Calculated properties

monoclinic HfO2 (P21/c), vanadium (V, which isn't a vacancy) on Hf's site, charge -1, spin 1, about C1 symmetry, nucleus: O with 3 Hf at 2.12 to 2.21 Å and 1 V at 2.18 Å, 2.18 Å from the atom with the most spin
functional: HSE
principal ¹⁷O hyperfine value (smallest in size): 0.41 MHz
principal ¹⁷O hyperfine value (middle in size): 1.97 MHz
principal ¹⁷O hyperfine value (largest in size): 4.08 MHz
core-polarization part of the isotropic ¹⁷O hyperfine coupling: -0.05 MHz

outward diffusion of B at the ferromagnetic Ni(111) surface, 2.1 B atoms/nm², from its most stable site 2.15 to 4.3 Å deep to that up to 2.15 Å deep
functional: r²SCAN+rVV10 + harmonic transition-state theory on rescaled rev-vdW-DF2 geometries and vibrations
remark: not checked against measurements
log10 of the rate constant in s⁻¹ (200 °C): -3.5
log10 of the rate constant in s⁻¹ (300 °C): -0.5
log10 of the rate constant in s⁻¹ (400 °C): 1.5

a shorted capacitor of polar (Pca21) Hf0.5Zr0.5O2 (001) between TaC(001) electrodes, 8 cation planes thick, ordered alloy, rock-salt TaC strained to fit the film, abrupt single-domain model, polarization counted from cubic fluorite
functional: PBEsol with a finer k-mesh on r²SCAN+rVV10 geometries
remark: the same calculation in r2SCAN+rVV10 missed its lab check; the electrode is strained by up to 5.3%; includes any change in the interface's bonding
change in the electron barrier on polarization switching (pointing away from the electrode minus toward it): 1.44 eV

cubic elemental silicon (Fd-3m), O_Si at the (111) extrinsic stacking fault, charge q = 0, vs. the same site in the bulk crystal
functional: PBEsol on rescaled r²SCAN geometries (VASP)
remark: not checked against measurements
site energy (1.2 Å from the fault's middle, in cubic stacking): 0.010 eV
site energy (2.0 Å from the fault's middle, in hexagonal stacking): 0.031 eV
site energy (5.1 Å from the fault's middle, in cubic stacking): -0.023 eV